DFT-PBEsol predicts that the alpha-Co (0001) surface [P6₃/mmc, no. 194] (slab thickness = 17.8 Å) has a total magnetic moment per atom of 1.6 μB/atom.